Simulation summary

| Crystal | System | Theory | Remark | Infrared intensity (per cell, field normal to the surface) [km/mol] |
|---|---|---|---|---|
| Q³ α-cristobalite SiO₂(101) surface (4.9 SiOH nm⁻²) | band of the bend of OH bonded to Si (mixed with the motion of the slab's own bonds; Si-O stretch of OH bonded to Si; 2 modes per cell) at the reacting site before the step O-H* + InMe3 → O-InMe2* + CH4, in-plane cell area of 1.6 nm² | r2SCAN+rVV10 | not checked against measurements | 2.3 |
| Si(001)-2×1 surface without adsorbates | band of the rock of SiH2 bonded to Si (mixed with the wag of SiH2 bonded to Si; one mode per cell) at the reacting site after the step Si2H6(g) → Si2H5* + H* (at the two atoms of one dimer (bare Si and bare Si)), in-plane cell area of 2.4 nm² | r2SCAN+rVV10 | not checked against measurements; this method's intensities are noisy on Si and Ge, and weak ones by twofold or more; the product may have lower forms | 15 |